Computed values

Te2Se, neutral Se-on-Te antisite (3-fold site) in a sheet, 48-atom cell, Se-rich by r2SCAN meta-GGA → formation energy E_f 0.02 eV
Sb3 Sn1 in R-3m, No. 166 by r2SCAN meta-GGA → mean atomic volume 31.0 A^3/atom
Co1 Sb1 Sc4 in C2/c, No. 15, (110)-oriented surface, 12.8 Å thin film by PBEsol+U → electron work function 3.66 eV
Al1 Nb1 O4 in C2/c, No. 15, Vac_Nb^0, vs. pure elements, 24 atoms/cell by r2SCAN meta-GGA → formation energy E_f 16.82 eV
Fe7 Rh1 in Im-3m, No. 229 by GGA-PBEsol → DOS within ~0.4 eV of E_F 0.873 states/eV per atom, electron spin polarization in an energy window around E_F 18.21 %, largest local spin magnetic moment μ_spin 2.539 μ_B
Cr3Au5 in Cmmm by PET-OMat-S (machine-learned potential) (remark: not the ground state) → arithmetic mean of the Voigt and Reuss shear moduli 36.51 GPa, Young's modulus (Voigt–Reuss–Hill average) 99.28 GPa, frequency of the highest optical mode at Γ in the computed cell 215.0 cm⁻¹, ν (Hill average) 0.360, polycrystalline P-wave velocity 3.475 km/s, polycrystalline shear wave velocity 1.627 km/s
Nb9AlB17 in C2/m, close pair by GGA-PBEsol → DOS within ~0.4 eV of E_F 0.340 states/eV per atom, energy of the pair relative to the two isolated defects 0.331 eV
ordered SnS1.5Te0.5 in P3m1, No. 156, Ge_Sn (next to 3 S and 3 Te), 1 out of 8 by r²SCAN+D3(BJ) → DOS within ~0.4 eV of E_F 0.223 states/eV per atom